At the r2SCAN+rVV10 level, a surface O atom (bonded to 3 Al, and to Si of the adsorbate; 0.2 Å below the adsorbate-free surface's top heavy atom) beside the adsorbed product of the step SiCl3* → SiCl2* + Cl* (earlier: Si2Cl6 dissociates at its bond to SiCl3; SiCl3 = trichlorosilyl) on bare α-Al2O3(0001) (coverage 0.73 per nm²) (remark: the product may have lower forms) shows a shortest O-Al bond distance of 1.87 angstrom, a longest O–Al bond of 2.07 angstrom and an O(surface)-Si(adsorbate) bond distance of 1.74 angstrom.